DFT results

formula & space group & functional & remark & result & expt. \\
\hline
iridium diarsenide (IrAs$_{2}$) & P2/c & DFT-r2SCAN & - & calculated energy band gap 0.40 eV & IrAs2 (P21/c): optical gap = 1.0 eV (300 K, direct, approximate) \\
Si$_{39}$C$_{41}$ & Pm & DD-r2SCANH & - & calculated energy band gap 3.39 eV & - \\
NbWO$_{5}$ & Pnma & r2SCAN+U & - & G 52 GPa; modulus of elasticity in tension 141 GPa & - \\
Ca$_{2}$GdTaO$_{6}$ double perovskite & - & DFT-r2SCAN & the magnetic order is undecided & magnetic moment 0.70 μB per atom & - \\